Computed values

SrNbO3 (space group Pm-3m) was studied in DFT (LDA) (remark: doubtful), where its lowest optical phonon frequency at Γ (imaginary shown as negative) equals 95.35 1/cm.
Within DFT-PBE, Hf4Co7Ge6 (space group Im-3m) (remark: doubtful: the average over energy may be far from the value at the Fermi level itself, and can even change the other way) is found to have a density of electronic states g(E) within roughly 0.4 eV on either side of the Fermi level of 0.438 states/eV per atom.